First-principles data

a-InGaZnO (In:Ga:Zn = 5:1:3), O atom (bonded to 3 In and 1 Zn at 1.95 to 2.33 Å), quenched structure 1, no defects | r2SCAN meta-GGA (remark: such values missed their lab check; a learned potential made the glass) | electric quadrupole coupling constant C_Q of the O-17 nucleus -2.67 MHz | EFG asymmetry parameter η 0.47
amorphous InGaO_x (In/Ga = 3/1), O atom (bonded to 3 In; 3.41 Å from the defect) at interstitial H (charge -1; as a hydroxyl; nearest metals In at 2.5 Å, In at 2.7 Å, In at 2.7 Å, In at 2.7 Å and In at 2.8 Å) | LAK on r2SCAN geometries (remark: such values missed their lab check; a learned potential made the glass; it may ionize in a larger cell; metals trap two of the electrons, and in HSE06 such forms are almost never as stable as charge +1) | electric quadrupole coupling constant C_Q of the O-17 nucleus 6.10 MHz
amorphous InGaZnO4 of low density (5.24 g/cm³), O atom (bonded to 1 In and 2 Ga at 1.87 to 2.20 Å), defect-free, quenched sample 7 | HSE06 on r2SCAN geometries (remark: such values missed their lab check; a learned potential made the glass) | electric quadrupole coupling constant C_Q of the O-17 nucleus 3.28 MHz
amorphous InZnO_x (In/Zn = 1/3), O atom (bonded to 2 In and 2 Zn; 3.37 Å from the defect) at an O vacancy (charge 0; the missing O was bonded to 4 Zn; nearest metals Zn at 1.5 Å, Zn at 1.9 Å, Zn at 2.2 Å, Zn at 2.3 Å and Zn at 3.3 Å) | r2SCAN meta-GGA (remark: such values missed their lab check; a learned potential made the glass; includes a lasting rearrangement of the glass) | electric quadrupole coupling constant C_Q of the O-17 nucleus -0.83 MHz | EFG asymmetry parameter η 0.87
amorphous Ga₂O₃ (a-Ga₂O₃), O atom (bonded to 3 Ga; 3.30 Å from the defect) at an O vacancy (charge 0; the missing O was bonded to 3 Ga; nearest metals Ga at 1.3 Å, Ga at 1.7 Å, Ga at 3.0 Å, Ga at 3.2 Å and Ga at 3.3 Å) | LAK on r2SCAN geometries (remark: such values missed their lab check; a learned potential made the glass; includes a lasting rearrangement of the glass) | electric quadrupole coupling constant C_Q of the O-17 nucleus 4.66 MHz
amorphous InGaO_x (In/Ga = 1/5), O atom (bonded to 1 In and 2 Ga; to 1 In and 3 Ga without the defect; 2.72 Å from the defect) at an O vacancy (charge +2; the missing O was bonded to 2 In and 2 Ga; nearest metals Ga at 2.0 Å, In at 2.4 Å, In at 3.0 Å, Ga at 3.1 Å and In at 3.3 Å) | r2SCAN meta-GGA (remark: such values missed their lab check; a learned potential made the glass; includes a lasting rearrangement of the glass) | electric quadrupole coupling constant C_Q of the O-17 nucleus -4.47 MHz | EFG asymmetry parameter η 0.75
a-InGaZnO (In:Ga:Zn = 2:1:1), O atom (bonded to 1 In, 1 Ga and 1 Zn; 3.10 Å from the defect) at an O vacancy holding one H (charge -1; as H on metal; the missing O was bonded to 3 In and 1 Zn; nearest metals Zn at 1.9 Å, In at 2.2 Å, In at 2.2 Å, In at 2.8 Å and Zn at 3.5 Å) | HSE06 on r2SCAN geometries (remark: such values missed their lab check; a learned potential made the glass; it may ionize in a larger cell; metals trap two of the electrons, and in HSE06 such forms are almost never as stable as charge +1) | electric quadrupole coupling constant C_Q of the O-17 nucleus 6.28 MHz
amorphous InZnO_x (In/Zn = 1/1), O atom (bonded to 1 In and 3 Zn; 3.20 Å from the defect) at an O vacancy (charge 0; the missing O was bonded to 2 In and 3 Zn; nearest metals Zn at 1.7 Å, In at 2.0 Å, Zn at 2.2 Å, Zn at 2.6 Å and In at 2.6 Å) | LAK on r2SCAN geometries (remark: such values missed their lab check; a learned potential made the glass) | electric quadrupole coupling constant C_Q of the O-17 nucleus -1.72 MHz